{"compound": "amorphous Zr0.8La0.2O1.9 on monolayer WSe2", "method": "DFT (r2SCAN)", "remark": "a learned potential made the glass; this method failed its lab check", "gate insulator density ρ_ins [g/cm^3]": 5.464, "high-frequency dielectric constant of the insulator": 4.407}
{"compound": "YNiSb (110) (F4̄3m) with an AlInP₂ (112) (P4̄m2) [zincblende (110)] overlayer", "method": "r²SCAN+rVV10", "separation work [J m⁻²]": 1.52, "shortest nearest-neighbor distance across the interface [Å]": 2.29, "interface dipole potential [eV]": 0.98}